DFT results

C diffusion along the Σ13 (510)[001] STGB in bcc Mo was studied in DFT-PBEsol (remark: the same calculation in r2SCAN missed its lab check), where its carbon interstitial migration energy in the [001] direction equals 1.64 eV and its carbon interstitial migration energy in the [1-50] direction equals 3.08 eV.